Simulation summary

Compound & Space group & Case & Method & Remark & Energy of substitution [eV] \\
\hline
tetragonal Cr1 Cu2 Se4 & P-42m & Ga at the Cr position (Ga$_{\mathrm{Cr}}$), 1 out of 4 & HSE06 & doubtful: it includes the strain energy of another functional's geometry & 1.43 \\
La3BiO & R-3m & N substituting for O, 1 in 9 & LDA & doubtful: it includes the strain energy of another functional's geometry & 2.52 \\
Li3HTeO4 & P21/m & Cu substituting for Li (site 1 of 2), 1 in 12 & r2SCAN+D3(BJ) & - & 3.50 \\
rhombohedral Re3 S4 Sn1 Te4 & R3m & P at the S position (P$_{\mathrm{S}}$) (next to 3 Re), 1 out of 16 & r2SCAN & - & 0.74 \\
monoclinic As5 B1 Ga2 In2 & Cm & Ge at the As position (Ge$_{\mathrm{As}}$) (site 2 of 5), 1 out of 15 & r2SCAN+D3(BJ)+SOC & doubtful: it includes the strain energy of another functional's geometry & 1.09 \\
trigonal S2 Se2 Sn1 Zr1 & P3m1 & As at the S position (As$_{\mathrm{S}}$) (next to 3 Zr), 1 out of 8 & PET-OMAD-S+D3(BJ) (machine-learned potential) & - & 2.51 \\
Zr5ZnSn3 & P63/mcm & Ga substituting for Zn, 1 in 4 & MACE-MPA-0 (machine-learned potential) & - & -0.71 \\
Nb3Au & P4/mmm & Cd substituting for Au, 1 in 8 & r2SCAN & - & 0.78 \\